formula; method; remark; result
HF in the presence of formic acid at 1000 Pa and 180 °C; PBE-D3; the pressure is the additive's, beside 1,000 Pa of HF; "helper-mediated fraction of the overall rate on nitride 0.94; TS energy of the additive-assisted pathway on oxide 0.03 eV; log10 nitride ER (nm/min) 0.74; base-10 logarithm of the selectivity for nitride 5.47"
HF with O=C(O)C(Cl)(Cl)Cl, 190 °C, 500 Pa; B3LYP-D3(BJ) saddle energies with OrbMol vibrations in Eyring rates; the pressure is the additive's, beside 1,000 Pa of HF; "helper-mediated fraction of the overall rate on nitride 0.85; base-10 logarithm of the selectivity for nitride 4.83"